Computed values

orthorhombic ZrNiB4 (Cmmm, orthorhombic) by DFT-r2SCAN → heat of formation -0.61 eV per atom
chalcopyrite copper indium telluride, substitutional zirconium on the copper site (Zr_{Cu}), 1 in 8 by DFT-PBEsol (remark: doubtful: the moment doesn't fit the electron count, so bands are partly filled on this k-mesh) → cell spin magnetic moment 1.5 Bohr magnetons, largest local spin magnetic moment μ_spin 0.602 Bohr magnetons
hexagonal ordered Zr2CTe0.5Se0.5 (P-6m2, hexagonal), (11-20) surface plane, 5.2 Å film by DFT-PBEsol → surface energy per unit area 1.98 J m-2
TaRu3 (P63/mmc) by DFT-PBEsol → cell volume per atom 14.3 Å^3/atom
orthorhombic FeZn2 (Cmcm, orthorhombic), (001) surface plane, 4.2 Å film by DFT-PBEsol → work function φ 4.68 eV
rock salt gallium telluride by DFT-r2SCAN → heat of formation -0.22 eV per atom; vs observed: GaTe (C2/m): formation enthalpy -78.8 kJ/mol (298 K, calorimetry)
tetragonal ordered RbCl0.75Br0.25 (I4/mmm, tetragonal) by DFT-HSE06 → length of lattice vector a 6.749 Å, unit cell dimension c 13.47 Å
orthorhombic CN (Pnnm, orthorhombic), substitutional boron on the nitrogen site (B_{N}), 1 in 16 by DFT-HSE06 → length of lattice vector a 3.911 Å, b 5.297 Å, unit cell dimension c 2.379 Å, ⟨dNN⟩ (dopant site, 3-fold coordination) 1.525 Å, volumetric strain based on volume per atom 1.570 %
rhombohedral ordered Ga0.8Al0.2P (R3m, rhombohedral) by AM05 (remark: doubtful: it includes the strain energy of another functional's geometry) → heat of formation -0.43 eV per atom
rhombohedral Ti4CuAl3 (R3m, rhombohedral), (11-20) surface plane, 4.3 Å film by HSE03 (remark: doubtful: the k-mesh, or the interpolation on it, may be too coarse) → electronic DOS in a window of about ±0.2 eV centered on the Fermi energy 0.726 states/eV per atom
monoclinic Pb7S3Se4 (C2/m, monoclinic), neutral lead vacancy (V_{Pb}) (next to 2 S and 4 Se), 28-atom cell by DFT-PBEsol (remark: doubtful: it relaxed to a cell whose proportions differ from the given one's by over 8%) → calculated largest energy gap near the Fermi level 0.394 eV, calculated energy separation between the highest filled and lowest empty states 0.000 eV
monoclinic ordered ZrS0.5Se0.5Te (Pm, monoclinic), isolated sheet, 1 layer by r2SCAN+D3(BJ) → cleavage energy 0.34 J m-2
trigonal TeP2O6F2 (P-3, trigonal), isolated sheet, 1 layer by r2SCAN+rVV10 (remark: doubtful: it includes the strain energy of another functional's geometry) → heat of formation -2.11 eV per atom
orthorhombic CaIr2B2 (Fddd, orthorhombic), (010) surface plane, 4.6 Å film by DFT-r2SCAN → calculated VBM–CBM gap 0.00 eV
RaSr2S3 (P-3m1), neutral S vacancy (next to 6 Sr), 24-atom cell by DFT-HSE06 → calculated largest energy gap near the Fermi level 2.504 eV, calculated energy separation between the highest filled and lowest empty states 0.445 eV, cell spin magnetic moment 0.000 Bohr magnetons, largest local spin magnetic moment μ_spin 0.000 Bohr magnetons
MgHg6Te7 (Cm), As substituting for Te (site 7 of 7), 1 in 21 by PBEsol+D3 → substitutional energy 0.82 eV